Simulation summary

formula & space group & system & theory & remark & result & experiment \\
\hline
Cu5AuSn2 & #38 & - & r²SCAN & - & lattice parameter along the a axis 4.282 angstrom; b-axis length 5.720 angstrom; c-axis length 9.808 angstrom & - \\
Ag2Cd & #194 & - & PBE+D4 & doubtful: it includes the strain energy of another functional's geometry & formation energy 0.07 eV per atom & - \\
LiTiO2(001) slab & #141 & film thickness 8.4 Å & PBEsol & - & surface energy per unit area 0.92 J/m^2 & - \\
ZrSiC2 & P63mc & (11-20) surface, 8.2 Å film & PBE & doubtful: it includes the strain energy of another functional's geometry & surface energy per unit area 1.03 J/m^2 & - \\
LuFeAlO4 & #8 & - & PBE & - & V/N 11.8 Å³/atom & - \\
D023 ZrAl3 & I4/mmm & (100) surface, 8.0 Å film & r²SCAN & - & average nearest-neighbour interatomic distance 2.819 angstrom; slab thickness between the outermost nuclei 6.263 angstrom; min. internuclear distance 2.776 angstrom & - \\
SiO2 & #46 & neutral point defect V_O (site 3 of 3), supercell size: 36 atoms & LDA & doubtful: it relaxed to a cell whose proportions differ from the given one's by over 8% & calculated largest energy gap near the Fermi level 5.862 eV; calculated ε(lowest unoccupied) − ε(highest occupied) 5.862 eV & undoped SiO2 (amorphous, fused silica): band gap 9.0 eV (298 K) \\
IrCu & R-3m & - & vdW-DF-cx & - & calculated bandgap 0.00 eV & - \\
layered hexagonal AlN & P63/mmc & S substituting for N, 1 in 24 & PBEsol & - & substitution energy 5.67 eV & - \\
K2O & #147 & - & SevenNet-0 (machine-learned potential) & - & bulk modulus K 15 GPa & - \\
Zn5S2Se2Te & Imm2 & (100) surface, 8.0 Å film & PBEsol & - & surface energy per unit area 0.39 J/m^2 & - \\
half-Heusler TiCoSb & #216 & - & PBEsol & - & V/N 16.4 Å³/atom & - \\
NbW3S3Se4Te & #8 & - & GFN1-xTB (tight binding) & - & V/N 17.9 Å³/atom & - \\
CuGaTe2 & R-3m & (11-20) surface, 4.0 Å film & PBEsol & - & conduction band minimum below the vacuum level 3.72 eV & - \\
TaSnTe4 & #10 & two-dimensional (2D) nanosheet, N = 2 layers & rVV10 & - & work function 5.18 eV & - \\
Sn2ZnO3 & #11 & point defect Ga_Zn, 1 of 4 replaced & LDA & - & net magnetic moment of the simulation cell (spin only) 1 μ_B; maximum local spin moment 0.440 μ_B & - \\